Within WC, tetragonal Cu2Hf [I4/mmm, tetragonal] is found to have a ΔHf of -0.1 eV/atom.
Cd3Pb5O8 [Cm] was studied in MACE-MPA-0 (machine-learned potential), where its ΔHf equals -1.1 eV/atom.
Within vdW-DF-cx, orthorhombic Sn2CuBa [Cmcm, orthorhombic] is found to have a ΔHf of -0.5 eV/atom.
Within RPA@r2SCAN, cubic ZnRu2Nb [Fm-3m, cubic] (remark: doubtful: it includes the strain energy of another functional's geometry) is found to have a ΔHf of -0.3 eV/atom.
WRuIr2O8 [Cmm2] was studied in SCAN (remark: doubtful: it includes the strain energy of another functional's geometry), where its ΔHf equals -1.3 eV/atom.
Within PBEsol, monoclinic NiPtRh4 [Pm, monoclinic] is found to have a ΔHf of 0.1 eV/atom.
Within r²SCAN, CrVO4-type aluminum orthophosphate (remark: doubtful: two programs disagree under PBEsol) is found to have a ΔHf of -2.9 eV/atom. In experiments on AlPO4 (phase not stated), the formation enthalpy is -1733.8 kJ/mol (single crystal, 298 K).
Within r²SCAN, monoclinic Si7C3 [Cm, monoclinic] is found to have a ΔHf of 0.3 eV/atom.